DFT results

Task: estimate the HSE06@PBE result for a nanosheet of ordered Hf₀.₇₅Zr₀.₂₅Se₂ (C2/m, #12) (2 layers).
Answer: conduction band minimum below the vacuum level 4.7 eV

Task: estimate the SCAN result for a (001)-oriented rock-salt magnesium sulfide surface (Fm3̄m, #225) (10.4 Å film).
Answer: conduction band minimum below the vacuum level 2.3 eV

Task: estimate the PBE result for a (112̄0)-oriented AlBN₂ surface (P3m1, #156) (8.6 Å film).
Answer: conduction band minimum below the vacuum level 2.4 eV

Q: What does LDA give for a sheet of GeSb2S2Te2 (R3m) (2 layers) (remark: doubtful)?
A: The conduction band minimum below the vacuum level is 5.2 eV.

Q: What does r2SCAN give for a (110)-oriented silicon diselenide surface (I4̄2d, #122) (8.0 Å film)?
A: The conduction band minimum below the vacuum level is 4.3 eV.

Task: estimate the HSE06 result for a (010)-oriented Ag₂GeS₃ surface (Cmc2₁, #36) (10.4 Å film).
Answer: conduction band minimum below the vacuum level 4.2 eV

Q: What does PBEsol+D3(BJ) give for a (112̄0)-oriented hexagonal-diamond germanium surface (10.0 Å film, hydrogen-capped)?
A: The conduction band minimum below the vacuum level is 3.1 eV.

Task: estimate the HSE06@PBE result for a (112̄0)-oriented ilmenite sodium antimonate surface (R3̄, #148) (5.3 Å film).
Answer: conduction band minimum below the vacuum level 4.0 eV

Q: What does r2SCAN give for a (112̄0)-oriented GaIn₂PAs₂ surface (P3m1, #156) (6.3 Å film)?
A: The conduction band minimum below the vacuum level is 4.5 eV.

Q: What does PBEsol give for a (112̄0)-oriented ordered In₀.₅Ga₀.₅N surface (P3m1, #156) (6.7 Å film)?
A: The conduction band minimum below the vacuum level is 4.6 eV.

Q: What does PBE give for a sheet of AlGa3Se2S2 (remark: doubtful)?
A: The conduction band minimum below the vacuum level is 3.7 eV.

Task: estimate the HSE06@PBE result for a nanosheet of ordered Hf₀.₅Zr₀.₅SSe (C2/m, #12) (2 layers).
Answer: conduction band minimum below the vacuum level 4.9 eV